Calculated properties

Compound	Space group	Case	Functional	Remark	Result
product complex of the gas-phase silylation RhCp(CO)2 + SiH4 → Rh(SiH3)(CO)2 + CpH	-	spin-zero state	ωB97X-D3(BJ)	-	ΔS(298 K, 1 bar) relative to separated reactants -162.0 J/(mol K); net Hirshfeld charge on the first reactant moiety 0.14 e
a-InGaZnO4 (cooling rate 3 K/ps)	-	Ga atom (bonded to 5 O; 3.64 Å from the defect) at an O vacancy (charge 0; the missing O was bonded to 2 In, 1 Ga and 1 Zn; nearest metals Ga at 1.5 Å, Zn at 1.8 Å, In at 2.0 Å, In at 2.5 Å and Zn at 3.3 Å)	DFT (r2SCAN)	such values missed their lab check; a learned potential made the glass	⁷¹Ga quadrupole coupling C_Q (eQV_zz/h) 13.2 MHz; electric field gradient asymmetry parameter 0.56
low quartz (silica)	-	complex formed by magnesium on the silicon site and sulfur on the oxygen site, charge 0, atom: Mg with 4 O at 1.85 to 2.20 Å, part of the defect	DFT (r2SCAN)	-	net Bader charge on Mg in the ground state 1.69 e
H-transfer step from adsorbed CH3CCH to the Ru(0001) surface, CH3CCH* → CH3CC* + H*	-	-	optB88-vdW//rev-vdW-DF2	not checked against measurements	ΔE of reaction with adsorbates at infinite separation -0.07 eV
silicon-I	-	complex formed by a tin substitutional and interstitial hydrogen, net spin moment: 1 μB for charge 0, 0 μB for charge -1	DFT (r2SCAN)	one charge is never the lowest (negative U); such values missed their lab check	luminescence band width at 0 K for capture of an electron by the defect with charge 0 0.10 eV; emission linewidth at 0 K for hole capture by the -1 charge state 0.09 eV
beta-silicon nitride	-	interstitial iron, charge -2, spin 1, about Cs symmetry, nucleus: Si with 4 N at 1.71 to 1.79 Å and 1 Fe at 2.35 Å, 2.35 Å from the atom with the most spin	hybrid DFT (HSE06)	the isotropic part lacks core polarization	smallest-magnitude principal value of the ²⁹Si hyperfine tensor 4.38 MHz; intermediate-magnitude principal value of the ²⁹Si hyperfine tensor 5.38 MHz; ²⁹Si HF tensor principal value A_ii (largest in magnitude) 5.87 MHz
gas-phase reaction AlH2F → AlH + HF	-	-	PBE0-D3(BJ)	not checked against measurements	one-step activation enthalpy at 298 K 315.6 kJ/mol; S_TS − S_reactants at 298 K and 1 bar, single step 10 J/(mol K)
Sc,Ta-codoped polar orthorhombic Hf0.5Zr0.5O2 (Pca2₁) with 6.25% Sc and 6.25% Ta on the cation sites	-	at zero stress, single quasirandom Hf14Zr14Sc2Ta2O64 supercell without domain walls, tensor axes: 1 long axis, 3 along P (P = 0 in fluorite)	DFT (r2SCAN)	not checked against measurements	33 component of the piezoelectric strain tensor d -1.7 pm/V; 31 component of the piezoelectric strain tensor d -4.5 pm/V; 32 component of the piezoelectric strain tensor d -2.1 pm/V; 15 component of the piezoelectric strain tensor d -4.0 pm/V; 24 component of the piezoelectric strain tensor d 7.5 pm/V; effective piezoelectric coefficient d33,f of a clamped film along c -3.54 pm/V
CHNCH adsorbed on Al/Ir-terminated IrAl(110)	-	-	rev-vdW-DF2	-	net atoms-in-molecules (AIM) charge of the adsorbate -0.35 e; adsorbate-induced work function change, one adsorbate per 1.02 nm² 0.03 eV; highest unscaled harmonic adsorbate frequency ω_max 2989 cm⁻¹
fluorinated (-111) facet of m-HfO2 carrying 18.3 F per square nanometre	-	reaction Hf(Me2amd)3* + F* → Hf vacancy + HfF(Me2amd)3(g) (Me2amd = N,N'-dimethylacetamidinate) at a top Hf atom (originally bonded to already come out onto the surface, 6.3 Å from its site, and has 6 F), restructured surface, 1.31 nm² supercell	RPBE//r2SCAN+rVV10	not checked against measurements; the surface has many rebuilt forms, and lower ones may exist; the surface is metastable, as it has a lower form	ΔE_des of the etch product -0.16 eV
amorphous In-Zn oxide (In:Zn = 1:1)	-	Zn atom (bonded to 4 O at 1.91 to 2.09 Å), defect-free, quenched sample 4	DFT (r2SCAN)	such values missed their lab check; a learned potential made the glass	nuclear quadrupole coupling constant C_Q of ⁶⁷Zn 16.4 MHz; electric field gradient asymmetry parameter 0.33
organosilicate glass (SiCOH) with two methyl groups to three Si (modelled as Si27C18O45H54)	-	one Cl2 molecule	r2SCAN+rVV10	not checked against measurements; the glass is a bond-switching model; for the intact gas, which may also react with the glass	median over 5 cells of the minimum solution energy (relative to the free gas, negative if bound) -0.45 eV; ZPE-corrected solution energy at the most stable site (relative to the free gas, negative if bound, median of 5 cells) -0.44 eV
gas-phase ion-pair formation e⁻ + IrCp(CNMe) → IrCp⁺ + CNMe⁻ (as loosely held pieces) + e⁻	-	CNMe: methyl isocyanide	r2SCAN-D4//ωB97X-D3(BJ)	not checked against measurements; a ground state's spin is unsure	thermochemical threshold E_th(0 K) 9.93 eV
bare Mo(110) slab	-	dichlorobis(cyclopentadienyl)hafnium adsorbed, in-plane cell area 1.12 nm², pressure of the gas 10 Pa	transition-state theory on r2SCAN+rVV10	-	log10 of the equilibrium fractional coverage by the intact molecule at 250 °C, ignoring reactions 0.0
clean bixbyite In2O3(111) surface	-	surface In atom (bonded to 5 O, and to Cl of the adsorbate; 1.2 Å below the adsorbate-free surface's top heavy atom) beside the adsorbed product of the step MoO2Cl2 → MoO2Cl* + Cl*, at a coverage of 0.56/nm²	PBEsol ΔSCF on r2SCAN+rVV10 geometries	its lab check passed, but had no case like this; the product may have lower forms	E_B(In 3d5/2) − E_B(substrate In 3d5/2) 0.34 eV
F on O's site in amorphous In-Ga-Zn oxide (In:Ga:Zn = 10:1:1)	-	at an O site originally bonded to In at 2.08 Å, Zn at 2.09 Å, In at 2.11 Å, In at 2.52 Å, Fermi level at the conduction band minimum, against ½F2 and ½O2	HSE06 (relaxed in HSE06)	a learned potential made the glass; not checked against measurements; one site in one model; may include the glass's own relaxation	formation energy at charge +1 -1.56 eV
the aqueous conversion of [Mn(NO3)(OH)(H2O)4] (octahedral, sextet, ligand bound by 1 O) to [Mn(NO3)(OH)(H2O)3] (octahedral, sextet, ligand bound by 2 O)	-	balanced by liquid water; ligand, in any protonation state: nitrate	LC-ωPBE-D3(BJ)/SMD//B3LYP-D4 with no outer waters	not checked against measurements	standard free energy change ΔG° at 25 °C -9.3 kJ/mol
H-transfer step from adsorbed CH2CHCH2 to the Ir(111) surface, CH2CHCH2* → CH2CCH2* + H*	-	-	RPBE//rev-vdW-DF2	-	activation energy from the adsorbed reactant 0.49 eV
germanium-doped ZrO2 in the polar Pca2_1 phase, Ge on 6.25% of cation sites	-	(111) layer under equibiaxial strain of +2%, one Zr30Ge2O64 special quasi-random cell, domain-wall-free switching with interchange of spacer and polar sublayers	HSE06 on r2SCAN+rVV10 geometries	the polar phase is strongly distorted	computed band gap E_g (at the transition state) 5.65 eV
reaction O2* → 2 O* on Mo/Si-terminated tetragonal MoSi2(110)	-	-	rev-vdW-DF2	not checked against measurements	ΔE of reaction with adsorbates at infinite separation -4.07 eV
Rh (rhodium)	Fm-3m	Cl at a vacancy trap site, equilibrium vacancies, 1 bar Cl2, compound formation excluded	PBEsol on rescaled r2SCAN geometries	not checked against measurements	common logarithm of the equilibrium Cl-to-host atom ratio in solid solution at 100 °C -41.8; common logarithm of the equilibrium Cl-to-host atom ratio in solid solution at 400 °C -24.4; common logarithm of the equilibrium Cl-to-host atom ratio in solid solution at 800 °C -16.3
F on O's site in amorphous In-Ga-Zn oxide (In:Ga:Zn = 2:1:3)	-	at an O site originally bonded to Zn at 1.98 Å, Zn at 2.08 Å, In at 2.17 Å, In at 2.22 Å, Fermi level at the conduction band minimum, against ½F2 and ½O2	HSE06 (relaxed in HSE06)	a learned potential made the glass; not checked against measurements; one site in one model	formation energy at charge +1 -1.11 eV; formation energy at charge -1 1.15 eV
one N atom replacing one O atom in amorphous Ga-Zn oxide (Ga:Zn atomic ratio 1:2)	-	O site originally coordinated by two Ga (1.83, 1.85 Å) and one Zn (1.99 Å), Fermi level at the CBM, referenced to ½N2 and ½O2	DFT (r2SCAN)	a learned potential made the glass; not checked against measurements, and a related check on crystals missed; a single hole may be bound too weakly; one site in one model	formation energy at charge 0 4.62 eV
Si-centred dangling bond with C₃ back-bonds near the nitrogen-incorporated SiO2/4H-SiC polar-face interfaces	-	0.7 Å into the 4H-SiC from interface 1, the Si face, (0001), of 4H-SiC against nitrided SiO2, total charge +1, reaction: Si-H + H in a bond of the channel → bare Si + H2	HISS	one path at one site in one model; the bonds that change differ from those named; the same calculation in HSE06 missed its lab check	ΔE‡ (forward) 0.74 eV; reverse reaction barrier 1.18 eV; energy of the final state relative to the initial state -0.43 eV